{"compound": "ordered In₀.₈Al₀.₂N(010) surface", "space_group": "No. 36", "method": "r²SCAN+rVV10", "valence band maximum below the vacuum level [eV]": 5.36}
{"compound": "cubic perovskite PbMoO₃", "system": "compare: mixture", "method": "LDA", "V_LDA [Å³/atom]": 12.25, "E_form calculated within the LDA [eV per atom]": -1.864, "LDA max. site moment [μ_B]": 0.00}
{"compound": "CsCuTe₂SeS", "space_group": "No. 19", "method": "HSE06", "computed minimum direct band gap [eV]": 1.69, "computed band gap with SOC [eV]": 1.40}
{"compound": "Ba₂Sc₂Sb₃", "space_group": "No. 166", "method": "a learned potential, on a structure that the potential relaxed and DFT didn't", "equilibrium volume V0 from ML force field relaxation only (no DFT relaxation) [Å³/atom]": 35.27, "energy of formation ΔEf from a machine-learned interatomic potential at the geometry optimized with that potential rather than DFT [eV per atom]": -0.911, "ΔE_MLIP vs. competing phases (MLIP-relaxed, not DFT-relaxed) [meV/atom]": 222}